First-principles data

| Formula | Symmetry | System | Functional | Remark | Result | measured |
|---|---|---|---|---|---|---|
| V3S4Se2 | P3m1 | - | r2SCAN+D3(BJ) | - | density of states N(E) averaged over approximately EF ± 0.2 eV 0.187 states/eV per atom; spin polarization near the Fermi level -29.02 %; maximum local spin moment 1.021 μ_B | - |
| triclinic In2Ca2SrAs4 | P1 | P1 order | PBEsol | - | mass per unit volume 4.585 g/cc; mean nearest-neighbor separation 2.726 Å; a 7.399 Å; cell length b 8.497 Å; unit-cell edge length c 8.647 Å | - |
| orthorhombic Ga5Ru2Sr | Immm | - | PBEsol | - | formation energy -0.33 eV per atom | - |
| orthorhombic ZrS3 | Cmcm | at 4.5 GPa | GFN1-xTB (tight binding) | doubtful: it relaxed to a cell whose proportions differ from the given one's by over 8% | calculated lowest direct band-gap energy E_dir 0.820 eV | ZrS3 (ZrSe3 type, P21/m) at ambient pressure: smallest direct gap = 2.57 eV (single crystal, E perpendicular to b, optical absorption) |
| rhombohedral GaIn6As7 | R3 | on the lattice of In6GaP7 | HSE06 | - | calculated lowest direct band-gap energy E_dir 1.147 eV | - |
| orthorhombic Pt5Pd3Nb | Imm2 | - | MS0 | doubtful: it includes the strain energy of another functional's geometry | formation energy -0.40 eV per atom | - |
| tetragonal ordered Hf0.5Zr0.5NiSi2 | P4mm | - | BEEF-vdW | - | density of states N(E) averaged over approximately EF ± 0.2 eV 0.600 states/eV per atom | - |
| hexagonal InGeSb | P63mc | - | LDA | - | density of states N(E) averaged over approximately EF ± 0.2 eV 0.416 states/eV per atom | - |